DFT results

AgAuZn2 [P4/mmm]; r2SCAN; intensity reflection coefficient at 450 nm: 72 %; intensity reflection coefficient at 550 nm: 70 %; intensity reflection coefficient at 633 nm: 74 %; intensity reflection coefficient at 650 nm: 75 %
Mg9InAl2 [P4/mmm]; r2SCAN; intensity reflection coefficient at 450 nm: 85 %; intensity reflection coefficient at 550 nm: 84 %; intensity reflection coefficient at 633 nm: 82 %; intensity reflection coefficient at 650 nm: 82 %
PtAgAu2 [P4/mmm]; r2SCAN; intensity reflection coefficient at 450 nm: 56 %; intensity reflection coefficient at 550 nm: 61 %; intensity reflection coefficient at 633 nm: 63 %; intensity reflection coefficient at 650 nm: 63 %
La4CeN5 [I4]; r2SCAN; intensity reflection coefficient at 450 nm: 27 %; intensity reflection coefficient at 550 nm: 26 %; intensity reflection coefficient at 633 nm: 23 %; intensity reflection coefficient at 650 nm: 22 %
Y5Rh2Cu [I4/mcm]; r2SCAN; intensity reflection coefficient at 450 nm: 51 %; intensity reflection coefficient at 550 nm: 54 %; intensity reflection coefficient at 633 nm: 55 %; intensity reflection coefficient at 650 nm: 55 %
SrNiCuSi2 [I-4m2]; r2SCAN; intensity reflection coefficient at 450 nm: 40 %; intensity reflection coefficient at 550 nm: 34 %; intensity reflection coefficient at 633 nm: 39 %; intensity reflection coefficient at 650 nm: 41 %
Au6GaSn2 [C2/m]; r2SCAN; intensity reflection coefficient at 450 nm: 66 %; intensity reflection coefficient at 550 nm: 68 %; intensity reflection coefficient at 633 nm: 70 %; intensity reflection coefficient at 650 nm: 70 %
orthorhombic NdNiO3; r²SCAN+U; intensity reflection coefficient at 450 nm: 12 %; intensity reflection coefficient at 550 nm: 15 %; intensity reflection coefficient at 633 nm: 21 %; intensity reflection coefficient at 650 nm: 23 %
Sr3Mg2Al9 [Immm]; r2SCAN; intensity reflection coefficient at 450 nm: 66 %; intensity reflection coefficient at 550 nm: 63 %; intensity reflection coefficient at 633 nm: 61 %; intensity reflection coefficient at 650 nm: 61 %
Sc3SeS3 [I4_132]; r2SCAN; intensity reflection coefficient at 450 nm: 30 %; intensity reflection coefficient at 550 nm: 19 %; intensity reflection coefficient at 633 nm: 18 %; intensity reflection coefficient at 650 nm: 18 %
MgIn2Al [I-4m2]; r2SCAN; intensity reflection coefficient at 450 nm: 90 %; intensity reflection coefficient at 550 nm: 90 %; intensity reflection coefficient at 633 nm: 90 %; intensity reflection coefficient at 650 nm: 90 %
Pd6AuSn2 [C2/m]; r2SCAN; intensity reflection coefficient at 450 nm: 45 %; intensity reflection coefficient at 550 nm: 56 %; intensity reflection coefficient at 633 nm: 63 %; intensity reflection coefficient at 650 nm: 64 %